Crystal & Symmetry & System & Theory & Result \\
\hline
orthorhombic IrPdSi2 & Pmn2_1 & (100) surface plane, 7.0 Å slab & DFT (PBEsol) & surface energy 2.09 J m-2 \\
tetragonal ordered Hf0.75Zr0.25O2 & P-42m & - & DFT (r2SCAN) & cell parameter a 5.067 Å; lattice parameter c 5.209 Å \\
trigonal Ag5Pb2O6 & P-31m & oxygen-site nitrogen, with 16.7% nitrogen & DFT (r2SCAN) & cell parameter a 5.938 Å; lattice parameter c 6.408 Å; average bond length at the dopant site (4 nearest neighbors) 2.163 Å; ΔV/V (per-atom volumes) -1.661 % \\
hexagonal TiW2CN2 & P-6m2 & - & PET-MAD-S 1.6 (machine-learned potential) & lowest zone-centre optic mode frequency (negative when imaginary) 122.3 1/cm \\